{"formula": "initially bare amorphous HfO2, then modified (added HCl: 0.8 per nm²)", "case": "recoil ejection of HfCl from the surface, kick along the outward normal to the group HfCl as a whole, which has 5 Hf-O bonds to the surface and whose Hf lies 2.21 Å below the highest atom, 1.19 nm² cell at 0 K, one trajectory after a recoil of 25.37 eV, the departing fragment being the kicked atoms with any ligands that hung on them, less any that have broken away", "xc": "r²SCAN molecular dynamics", "remark": "may be off, as the trajectory didn't conserve energy well; a learned potential made the glass", "restoring force on the departing fragment at 244.3 fs [eV/Å]": 2.20, "restoring force on the departing fragment at 283.3 fs [eV/Å]": 0.62, "restoring force on the departing fragment at 322.3 fs [eV/Å]": 2.99, "restoring force on the departing fragment at 378.46 fs [eV/Å]": 2.29}